DFT results

crystal, symmetry, system, method, "log10 of Na's tracer diffusion coefficient (or its upper limit) at 600 K with 2% of its sites empty, in dynamics under a universal potential [cm²/s]", "log10 of Na's ionic conductivity (or its upper limit) at 600 K with 2% of its sites empty, in dynamics under a universal potential [S/cm]"
NaRhGeO₄, "P2₁/m, monoclinic", "element: Na, temperature: 600, vacancies: 2", "PET-MAD, by classical dynamics", -5.75, -0.96